Simulation summary

Sc-doped anatase TiO$_{2}$ with 1 Sc on the Ti sublattice and 1 Li at interstitial sites per 8 f.u., most stable of the configurations tested, unstressed / LDA (remark: the same calculation in r2SCAN+rVV10 missed its lab check; these methods wrongly put other TiO2 phases below rutile) / total energy referenced to the rutile polymorph: -59.5 meV per formula unit
wz-AlN:Zn,Ti with 4.17% Zn and 4.17% Ti as percentages of all cation sites, zero pressure, one Al$_{44}$Zn$_{2}$Ti$_{2}$N$_{48}$ SQS, single-domain state / LDA (remark: the same calculation in r2SCAN+rVV10 missed its lab check) / piezoelectric strain coefficient d$_{33}$: 6.7 pm/V / piezoelectric strain coefficient d$_{31}$: -2.7 pm/V / piezoelectric strain coefficient d$_{15}$: -3.1 pm/V / d33,f piezo coefficient of a clamped thin film (c-axis direction): 4.87 pm/V
low-density amorphous SiO$_{2}$, one CH4 molecule, in the ring of 10 Si and 10 O forming one cell's limiting constriction, whose centre lies 2.79 Å from the nearest atom of the undistorted network, shortest contact 2.42 Å for H···O / transition-state theory on r²SCAN+rVV10 (remark: not checked against measurements; the glass is a bond-switching model; uncertain by an order of magnitude or more; a real film may be far more permeable) / decimal logarithm of the permeability P (mol m⁻¹ s⁻¹ Pa⁻¹) of that simulation cell in the dilute-gas limit at 25 °C: -15.0 / decimal logarithm of the permeability P (mol m⁻¹ s⁻¹ Pa⁻¹) of that simulation cell in the dilute-gas limit at 200 °C: -14.7 / decimal logarithm of the permeability P (mol m⁻¹ s⁻¹ Pa⁻¹) of that simulation cell in the dilute-gas limit at 400 °C: -14.4 / decimal logarithm of the permeability P (mol m⁻¹ s⁻¹ Pa⁻¹) of that simulation cell in the dilute-gas limit at 900 °C: -13.9
C_S defect in a free-standing 1T-PtS$_{2}$ monolayer / HSE06 (remark: such sites, shapes and spins missed their lab check) / net spin magnetic moment (q = +1): 1 μ_B / distance from C to the nearest Pt atom, charge state q = +1: 1.96 Å / Bader charge on C (q = +1): -0.20 e / net spin magnetic moment (q = 0): 0.0 μ_B / distance from C to the nearest Pt atom, charge state q = 0: 2.01 Å / Bader charge on C (q = 0): -0.23 e
Ni-site Al at the (011) twin boundary in NiSi (MnP structure type), solute concentration at the boundary of 1 atom/0.66 nm² / RPBE (remark: not checked against measurements) / segregation energy at the most stable site, relative to a substitutional site in bulk NiSi (negative = favorable segregation): -0.58 eV
Nb(N(CH$_{3}$)$_{2}$)* on Si-terminated NbSi$_{2}$(10$\bar{1}$2) / RPBE//rev-vdW-DF2 (remark: the same calculation in rev-vdW-DF2 missed its lab check) / formation energy taking Nb(s), CH$_{4}$(g), NH$_{3}$(g) and H$_{2}$(g) as the reference states: 1.29 eV
Si-N bond scission by aqueous HCl in Si(NHSiH$_{3}$)$_{3}$-NH$_{2}$ (a model cluster for Si3N4), extra explicit H2O: 3, etchant: 1 M and preassociated, path: direct, adduct-free, not the lowest found / LC-ωPBE-D3(BJ)/SMD//B3LYP-D4 (remark: this method missed its lab check; ωB97M-V's Si-N barriers are far below those from measured etch rates) / effective activation Gibbs energy at 25 °C (maximum rise above the lowest preceding minimum, reactants included): 62.5 kJ/mol
cubic BAs (F$\bar{4}$3m, no. 216), H$_{i}$, ground-state configuration along the migration path / HSE06 (remark: not checked against measurements) / lowest of the three principal elastic dipole components, charge +1, Fermi level pinned to the VBM (positive = lattice dilation): 4.3 eV / intermediate principal value of the elastic dipole tensor (positive = expansive) for charge state +1, Fermi level at the VBM: 4.3 eV / largest eigenvalue of the defect force-dipole tensor at charge +1, with the Fermi level at the valence band edge (positive when the defect expands the lattice): 12.2 eV
Si$_{0.5}$Ge$_{0.5}$(100)-2×1 surface with one hydrogen atom bonded to each end of every dimer, reaction Ge-H* + HfCl4 → Ge-Cl* + HfHCl3, at a gas pressure of 10 Pa, in a 1.22 nm² simulation cell / transition-state theory on HSE06-D3(BJ)//r²SCAN+rVV10 (remark: r2SCAN+rVV10 missed its lab check on sticking probabilities; one random arrangement of the alloy; with estimated vibrations) / log10 of the net rate per site in s⁻¹ at 150 °C, for this reaction in the absence of competing ones: -9.5 / log10 of the net rate per site in s⁻¹ at 250 °C, for this reaction in the absence of competing ones: -6.8 / log10 of the net rate per site in s⁻¹ at 350 °C, for this reaction in the absence of competing ones: -5.1 / log10 of the net rate per site in s⁻¹ at 450 °C, for this reaction in the absence of competing ones: -4.1
α-Al$_{2}$O$_{3}$ (R$\bar{3}$c, no. 167), Mg$_{Al}$, most stable geometry for each charge state / HSE06 (remark: the supercell may bias an open shell's anisotropy; not checked against measurements) / CTL (+1/0) referenced to the valence band edge, cell volume changed hydrostatically by -1.5%: 0.242 eV / CTL (+1/0) referenced to the valence band edge, cell volume changed hydrostatically by +1.5%: 0.324 eV / defect level E(+1/0) − E$_{v}$, (001) biaxial strain of +2%: 0.221 eV / (+1/0) charge transition level above the VBM at -1% strain under uniaxial stress along [100], most favorable defect orientation: 0.276 eV / (+1/0) charge transition level above the VBM at +1% strain under uniaxial stress along [100], most favorable defect orientation: 0.274 eV
4H-SiC(0001) surface with each topmost Si atom terminated by one H atom, etch step (*C)3SiH + Br(g) → (*C)3Si• + HBr(g) (Br• taking H), supercell cross-section 0.98 nm² / HSE06-D3(BJ)//r²SCAN+rVV10 with a CCSD(T) cluster correction (remark: this method missed its lab check on barriers; no saddle was found; on the hexagonally stacked one of this polytype's two terraces; semilocal DFT tends to lower or remove radicals' barriers) / E(TS) − E(adsorbed reactants): 0.46 eV
defective CaTiO$_{3}$ in the perovskite structure with 1 O vacancy and 2 Ti-site Y per 8 f.u., lowest-energy configuration found, zero stress, space group P1, pseudocubic axes with a ≤ b ≤ c / PBEsol (remark: the same calculation in r2SCAN+rVV10 missed its lab check; the cell is polar, so this may be a frozen ferroelectric's response) / soft-mode wavenumber along a: 128 1/cm / ω$_{soft}$ (E ∥ b): 106 1/cm / soft phonon frequency for polarization along c: 78 1/cm / proportion of the ionic dielectric response along a arising from the soft phonon: 0.07 / fraction of the b-axis ionic permittivity due to the soft mode: 0.08 / fraction of the c-axis ionic permittivity due to the soft mode: 0.07
a-Si$_{3}$N$_{4}$ with 4.3 NH$_{2}$/nm² and 4.3 NH/nm², reaction [C2H2N3]* + MoO2Cl2 → Cl* + [C2H2N3]MoO2Cl at a full inhibitor layer of 1,2,4-triazole (bound by triazole + NH2* → C2H2N3* + NH3; 3.4 per nm²), less one molecule per cell,, at a gas pressure of 10 Pa, in a 1.16 nm² simulation cell / transition-state theory on r²SCAN+rVV10 (remark: not checked against measurements; its edge-sharing tetrahedra may be unusually reactive; one patch of a glass that a learned potential made; the slab has a lower form; with estimated vibrations) / log10(A / s⁻¹) for the reaction from the adsorbed state at 400 °C: 13.2 / log10[k(400 °C)/s⁻¹] for the adsorbed precursor state reacting: -8.4
Al (Fm$\bar{3}$m, no. 225), randomly distributed H interstitials, defect-to-lattice-site ratio 12.0:100 / r²SCAN on PBEsol geometries / approximate Al share of the projected DOS at the Fermi level: 98 % / approximate H share of the projected DOS at the Fermi level: 2 %
gas-phase reaction CH3C(O)OH + Si(NH2)4 → NH3 + Si(NH2)3(OC(O)(CH3)), second reactant: a molecular model of an amino group; surface modeled: silicon nitride / CCSD(T)//ωB97X-D3(BJ) (remark: not checked against measurements) / enthalpy of activation at 298 K (singlet pathway, from separated reactants): -12.4 kJ/mol
A-type La$_{2}$O$_{3}$, Al$_{La}$, charge -1, spin 1/2, about Cs symmetry, nucleus: O with 4 La at 2.32 to 2.43 Å, 2.43 Å from the atom with the most spin, mean of 2 alike / HSE06 (remark: the cell is far too small for this state) / smallest-magnitude principal value of the ¹⁷O hyperfine tensor: 1.73 MHz / ¹⁷O HFC principal value A$_{ii}$ (second largest in magnitude): 1.91 MHz / oxygen-17 hyperfine interaction tensor eigenvalue farthest from zero: -9.86 MHz / core contribution to the ¹⁷O Fermi contact term: 2.70 MHz
L12 LaPd3 (Pm-3m), r2SCAN structure / LAK + Boltzmann transport with a constant mean free path (remark: the same calculation in r2SCAN missed its lab check) / weak-field ordinary Hall coefficient at 295 K: 1.23 ×10⁻¹⁰ m³/C
an isolated pair of neutral Be and Br atoms, lowest electronic state found, positive if the Br end is positive / scalar-relativistic r²SCAN / net electric dipole at a pair distance of 1.4 Å: 1.26 D / net electric dipole at a pair distance of 1.5 Å: 1.00 D / net electric dipole at a pair distance of 1.6 Å: 0.69 D
Ge(001)-2x1:H, reaction H* + H* → H2(g) (recombinative desorption; both atoms leave one Ge atom) with both atoms from the first of two neighbouring top atoms that aren't dimerised (GeH-H and GeH-H), periodic surface cell, 2.56 nm² / ωB97M-V//r²SCAN+rVV10 (remark: r2SCAN+rVV10 missed its lab check on barriers) / activation energy: 1.83 eV / E$_{b}$,rev referenced to the adsorbed products: 0.67 eV
gas-phase reaction BEtCl2 → BHCl2 + C2H4 / ωB97M(2)//PBE0-D3(BJ) (remark: the same calculation in ωB97M-V missed its lab check) / one-step enthalpy of the transition state relative to the reactants at 298 K: 186.1 kJ/mol
the gas-phase dissociative ionization e⁻ + SH(NEtMe) → SH + NEtMe⁺ (rearranged) + 2 e⁻ / CCSD(T)//ωB97X-D3(BJ) (remark: not checked against measurements) / thermodynamic energy threshold E$_{thr}$ at 0 K: 7.72 eV
gaseous PtOCl⁻, triplet, anion of: chlorooxoplatinum / ωB97X-D3(BJ) / distance between the platinum and oxygen atoms: 1.775 Å / distance between the platinum and chlorine atoms: 2.288 Å / angle between the Pt–Cl and Pt–O bonds: 180 deg
germanium dangling bond back-bonded to three germanium atoms near the interface of GeO$_{2}$ with Ge(001) (model #2), 0.0 Å from interface 2 on the Ge side / HSE06 (remark: one site in one model; this method missed its lab check) / isotropic 73Ge hyperfine splitting constant of the atom bearing the most spin density, in the 0 charge state: -193.1 MHz
an O vacancy holding two H in amorphous InGaZnO4 of low density (5.53 g/cm³), mean over sites / DD-PBE0 (remark: a learned potential made the glass; not checked against measurements) / H incorporation energy per atom in the vacancy, referenced to H$_{2}$ gas, charge 0 when empty and 0 when filled, Fermi level at the CBM (negative is favorable): 0.12 eV / H incorporation energy per atom in the vacancy, referenced to H$_{2}$ gas, charge +2 when empty and 0 when filled, Fermi level at the CBM (negative is favorable): -0.40 eV
gaseous Ru(allyl)Cl(CO)2, name: (allyl)dicarbonylchlororuthenium / B2GP-PLYP-D3(BJ)//ωB97X-D3(BJ) (remark: not checked against measurements) / VIE: 9.00 eV / IP_ad: 8.38 eV / E(neutral) − E(anion) with both at the neutral equilibrium geometry: 1.58 eV / EA (adiabatic): 2.03 eV / negative-ion vertical detachment energy: 2.44 eV
Cu$_{2}$BaSb$_{2}$ (P4/nmm, no. 129), structure optimized with r2SCAN / PBEsol + Boltzmann transport with a constant mean free path (remark: not checked against measurements) / three-axis-averaged transverse orbital Δρ/ρ(0) at Bℓ = 100 T nm (ℓ the mean free path): 3.5 % / three-axis-averaged transverse orbital Δρ/ρ(0) at Bℓ = 1000 T nm (ℓ the mean free path): 96 % / three-axis-averaged longitudinal orbital magnetoresistance at Bλ = 100 T·nm: 0.89 % / three-axis-averaged longitudinal orbital magnetoresistance at Bλ = 1000 T·nm: 11 %
amorphous In-Ga-Zn oxide (In:Ga:Zn = 10:1:1), O atom (bonded to 3 In and 1 Ga; 3.83 Å from the defect) at interstitial H (charge -1; as a hydroxyl; nearest metals In at 2.5 Å, In at 2.6 Å, In at 2.8 Å, In at 2.8 Å and Zn at 3.4 Å) / LAK on r²SCAN geometries (remark: such values missed their lab check; a learned potential made the glass; it may ionize in a larger cell; metals trap two of the electrons, and in HSE06 such forms are almost never as stable as charge +1) / electric quadrupole coupling constant C_Q of the O-17 nucleus: 2.26 MHz
c-BN, vacant B lattice site, BTE-RTA, T = 300 K, q = -3, n$_{def}$ = 1e20 cm⁻³, carrier-phonon scattering not included / PBEsol (partly with r²SCAN force constants) + T-matrix and Boltzmann transport (remark: the same calculation in r2SCAN missed its lab check on dopants that give free carriers; the defect's scattering is probably a little low; a lower structure may have been missed; this charge state may not be the stable one) / frequency at which the cumulative κ$_{L}$ reaches 50% of its total: 7.2 THz / phonon MFP at 50% thermal conductivity accumulation: 440 nm
gaseous PtBr2(CO), name: dibromo(carbonyl)platinum / binary-encounter-Bethe (BEB) theory on Hartree-Fock orbitals with an ωB97M-V threshold (remark: not checked against measurements; Hartree-Fock's electronic state may differ from DFT's) / electron-impact TICS at 70 eV: 14.9 Å² / electron-impact TICS at 100 eV: 14.5 Å² / electron-impact TICS at 200 eV: 11.5 Å² / electron-impact TICS at 500 eV: 6.82 Å² / electron-impact TICS at 1000 eV: 4.15 Å²
amorphous HfO$_{2}$ with 6.7 OH/nm², reaction APTES → C9H22NO3Si* + H* (by N-H scission; APTES = (3-aminopropyl)triethoxysilane), simulation cell cross-section 1.19 nm² / HSE06-D3(BJ)//r²SCAN+rVV10 (remark: not checked against measurements; one patch of a glass that a learned potential made) / reaction energy to the adsorbed products relative to the separated reactants (annealed surface): -1.33 eV
SiH$_{2}$Br$_{2}$ adspecies on the Si termination of tetragonal WSi$_{2}$(112) / optB88-vdW//rev-vdW-DF2 (remark: the same calculation in rev-vdW-DF2 missed its lab check on binding energies) / harmonic Gibbs free energy of adsorption at 10 Pa and 200 °C: 0.69 eV / harmonic Gibbs free energy of adsorption at 10 Pa and 300 °C: 0.94 eV / harmonic Gibbs free energy of adsorption at 10 Pa and 400 °C: 1.18 eV
O atom loss from gaseous SeOF$_{3}$ to form SeF$_{3}$ / r²SCAN-D4//ωB97X-D3(BJ) (remark: not checked against measurements) / 0 K bond dissociation energy: 2.91 eV